Calculated properties

Calculations on the dissociative (e,2e) reaction of gas-phase WO(NH2) leading to neutral W(NH2) and the O⁺ ion with B2GP-PLYP-D3(BJ)//ωB97X-D3(BJ) (remark: not checked against measurements; a ground state's spin is unsure) yield a thermochemical threshold energy at 0 K of 21.19 eV.
With r²SCAN+rVV10, we obtain for a 3-atom Co cluster on Cu(111) (lowest form found, unreacted with the surface) (remark: this method missed its lab check; the reference is hcp Co, though this method puts fcc lower) an energy per atom relative to the bulk metal of 1.39 eV.
With rev-vdW-DF2, we obtain for Al10V in Fd-3m, #227 a highest phonon frequency, without LO-TO splitting of 411 cm-1, a zero-point energy of 0.042 eV/atom and a vibrational entropy at 298 K per mole of formula units of 286.5 J/(mol K).
Calculations on the asymmetric 52.2° grain boundary (3 -4 0)/(2 -11 10) (Σ75) in CsCl-type RuAl with r2SCAN yield an excess volume per area of 0.36 Å, a shortest Al-Al distance of 2.46 Å, a shortest Al-Ru distance of 2.38 Å and a shortest Ru-Ru distance of 2.37 Å.
With r²SCAN+rVV10, we obtain for 1T-SnS2 monolayer, free-standing, with adjacent upper-face and lower-face S vacancies at minimum separation and one Ru atom (TS for passing through the sheet) a deformation energy of the sheet of 4.32 eV.
With CCSD(T)//PBE0-D3(BJ), we obtain for the gas-phase reaction BH3(py) → BH3 + pyridine (py: pyridine) a bond dissociation enthalpy at 298 K of 134.0 kJ/mol.
Calculations on the reaction Ru(cymene)(chd)* + O* → Ru(chd)* + cyclo[C(CH(CH3)2)CH(O)CHC(CH3)CHCH]* on Ru(0001) (chd: 1,3-cyclohexadiene, cymene: p-cymene) with optB88-vdW//rev-vdW-DF2 (remark: this method puts whole depositions too far uphill) yield a reaction energy (each species adsorbed separately) of -1.14 eV.
With collision-limit rate theory on PBE0-D3(BJ)//ωB97X-D3(BJ), we obtain for the ligand redistribution HfF4(g) + AlH3(g) → HfHF3(g) + AlH2F(g) (remark: not checked against measurements; no saddle was found, and the real rate may be far lower; the pair may be trapped as a complex) a log10 of an upper bound on the rate constant in cm³ molecule⁻¹ s⁻¹ (100 °C, high-pressure limit) of -12.2, a log10 of an upper bound on the rate constant in cm³ molecule⁻¹ s⁻¹ (200 °C, high-pressure limit) of -11.3, a log10 of an upper bound on the rate constant in cm³ molecule⁻¹ s⁻¹ (300 °C, high-pressure limit) of -10.7 and a log10 of an upper bound on the rate constant in cm³ molecule⁻¹ s⁻¹ (400 °C, high-pressure limit) of -10.3.
With HSE06 on r²SCAN geometries, we obtain for an In atom (bonded to 5 O; 3.28 Å from the defect) at an O vacancy (charge +2; the missing O was bonded to 3 In and 1 Zn; nearest metals In at 2.5 Å, In at 2.5 Å, In at 2.6 Å, Zn at 2.7 Å and In at 3.3 Å) in a-InGaZnO (In:Ga:Zn = 10:1:1) (remark: such values missed their lab check, which had only other elements; a learned potential made the glass) a quadrupole coupling C_Q of ¹¹⁵In of 153 MHz.
With HSE06, we obtain for an As-on-O substitution in monoclinic HfO2 (3-fold Hf-coordinated O site, mean distance 2.08 Å, total magnetic moment 0 μB for q = +3 and 1 μB for q = +2, metastable configuration for q = +3) (remark: it has rearranged away from the named sites; one charge is never the lowest (negative U); such barriers missed their lab check, and real ones can be far lower) a classical capture barrier from the configuration-coordinate curves (electron capture at charge +3) of 0.92 eV and a Marcus capture barrier (electron capture at charge +3) of 0.33 eV.
Calculations on an inhibitor layer of methoxytrimethylsilane (bound by SiMe3(OMe) → SiC4H11O* + ½ H2) on bare W(110) surface (lateral cell area: 1.48 nm²) with optB88-vdW//r²SCAN+rVV10 (remark: r2SCAN+rVV10 missed its lab check on layers' densities and losses) yield a reaction energy per added molecule (from 0 to 0.7 per nm²) of -1.07 eV and a reaction energy per added molecule (from 0.7 to 1.3 per nm²) of -1.05 eV.
With harmonic transition-state theory on RPBE//rev-vdW-DF2, we obtain for cyclo[C(CH)CHCHCHCH]* + O* → cyclo[C(C)CHCHCHCH]* + OH* on Rh(211) a log10 of the forward rate constant in s⁻¹ (200 °C, per site at unit coverages) of 4.1, a log10 of the forward rate constant in s⁻¹ (300 °C, per site at unit coverages) of 5.6, a log10 of the forward rate constant in s⁻¹ (400 °C, per site at unit coverages) of 6.7 and a log10 of the backward rate constant in s⁻¹ (300 °C, per site at unit coverages) of 1.0.
With HSE06-D3(BJ)//r²SCAN+rVV10, we obtain for the reaction O-[C4H12NSi]* + MoO2Cl2 → O-MoOCl2(O[C4H12NSi])* at a full inhibitor layer of bis(dimethylamino)dimethylsilane (bound by SiMe2(NMe2)2 + H* → SiC4H12N* + C2H7N; 2.0 per nm²), less one molecule per cell, on amorphous TiO2 with 4.1 OH/nm² (lateral cell area: 1.46 nm²) (remark: not checked against measurements; one patch of a glass that a learned potential made) a transition-state energy (relative to the separated reactants) of -0.30 eV, an activation barrier (from the adsorbed state) of 0.90 eV and a reaction energy (from the separated reactants to the adsorbed products) of -1.29 eV.
With RPBE, we obtain for Ta ad-cluster of 2 atoms on Mo(110) (most stable configuration found, no reaction with the surface) (remark: the same calculation in r2SCAN+rVV10 missed its lab check) a binding energy per atom against isolated adatoms (positive if bound) of 0.27 eV, an energy to detach one atom as an isolated adatom of 0.53 eV, an energy per atom relative to the bulk metal of 0.80 eV and a binding energy per atom against free atoms (positive if bound) of 6.68 eV.
With HSE06-D3(BJ)//r²SCAN+rVV10, we obtain for the reaction Cl* + H* → HCl(g) (recombinative desorption) at the two atoms of one dimer (Si-Cl and Si-H) on otherwise H-covered Si(001)-2×1 at ε∥ = +1.5% (2.44 nm² slab cell) (remark: r2SCAN+rVV10 missed its lab check on barriers; a bare dimer is flat rather than buckled in some state; no saddle was found; on this stretched face a flat dimer may be lower) an activation barrier of 3.00 eV.
Calculations on H2O adsorbed on amorphous Si3N4 with 4.3 NH2 and 4.3 NH per nm² (coverage 0.86 per nm², intact) with rev-vdW-DF2//r²SCAN+rVV10 (remark: not checked against measurements; one small patch, and a learned potential made the glass; the surface is metastable, as it has a lower form) yield an adsorption energy (negative if bound) of -0.71 eV.
With LDA on r²SCAN+rVV10 geometries, we obtain for the (21-30)-plane 180° domain wall of wz-BN (an IDB* broken by a kink at every 2.5 cells, which steps forward by shifting these kinks along, with both directions across the polar axis strained by -2%) (remark: not checked against measurements) a wall energy of 1076.0 mJ/m² and a barrier for the whole wall to move one step of 682.5 mJ/m².
Calculations on a defect pair of a C-on-Si substitution and a Hf-on-Si substitution in low quartz (SiO2) (charge 0, C1 symmetry, local vibrational mode: the 2nd highest of 5, in a phonon gap) with r2SCAN (remark: the structure may be metastable in r2SCAN) yield a share of the mode's kinetic energy (on the defect's C) of 0.38, a share of the mode's kinetic energy (on a nearby O, the higher in share of 2 such) of 0.13, a share of the mode's kinetic energy (on an O 1.40 Å from the defect's C) of 0.07, a share of the mode's kinetic energy (on a nearby O, the lower in share of 2 such) of 0.06, a share of the mode's kinetic energy (on an O 1.39 Å from the defect's C) of 0.04 and an angle of the motion from the c axis (for the defect's C) of 50 degrees.
With a collision-limit estimate on r²SCAN-D4//PBE0-D3(BJ), we obtain for the gas-phase reaction Al(nPr)3 → Al(nPr)2 + nPr (remark: not checked against measurements) a log10 of an upper bound on the high-pressure rate constant in s⁻¹ (200 °C) of -11.7, a log10 of an upper bound on the high-pressure rate constant in s⁻¹ (300 °C) of -5.9 and a log10 of an upper bound on the high-pressure rate constant in s⁻¹ (400 °C) of -1.9.
Calculations on [Co(OH)(H2O)5]²⁺ dissolved in water (octahedral, spin multiplicity 1) with ωB97M-V/SMD//B3LYP-D4 with no outer waters yield a Wiberg bond order from Co to hydroxide of 0.62, a lowest Wiberg bond order from Co to water of 0.24 and a highest Wiberg bond order from Co to water of 0.34.
With r²SCAN on r²SCAN+rVV10 geometries, we obtain for a C atom (in C3H8N; bonded to 3 H and N) of the adsorbed product of the step Hf(NEtMe)4 → Hf(NEtMe)3* + NEtMe* on bare (-111) surface of monoclinic ZrO2 (at a coverage of 0.75/nm²) (remark: the product may have lower forms) a Bader charge of C (ground state) of 0.40 e, a Bader charge of C (with the core hole, counting its charge) of -0.76 e and an adsorbate's gain of Bader electrons with the core hole (which overstates the charge transfer) of 0.20.
Calculations on the gas-phase reaction MoO2(Me-amd)2 + NH3 → MoO2(NH2)(Me-amd) + HMe-amd (Me-amd: N,N'-dimethylacetamidinato) with r²SCAN-D4//PBE0-D3(BJ) (remark: not checked against measurements) yield a reaction enthalpy at 298 K of 42.0 kJ/mol.
With HSE06-D3(BJ) on r²SCAN+rVV10 geometries, we obtain for one C atom on free-standing monolayer h-BN with a divacancy (remark: barely checked against measurements) a binding energy (at its deepest site, against the free atom, positive if bound) of 9.59 eV.
With r2SCAN, we obtain for an O atom (bonded to 1 In, 1 Ga and 1 Zn; 2.02 Å from the defect) at an O vacancy (charge +2; the missing O was bonded to 1 In, 1 Ga and 2 Zn; nearest metals Zn at 2.0 Å, Zn at 2.3 Å, In at 2.6 Å, Ga at 2.6 Å and In at 3.3 Å) in a-InGaZnO (In:Ga:Zn = 3:1:2) (remark: not checked against measurements; a learned potential made the glass; without the cell's charged background, about 0.2 eV higher per unit of positive charge; with the core hole its sign may differ) an initial-state O 1s binding-energy shift (relative to its element's mean in the defect-free film) of 0.29 eV and an initial-state O 1s binding-energy shift (relative to the same atom without the defect) of 0.42 eV.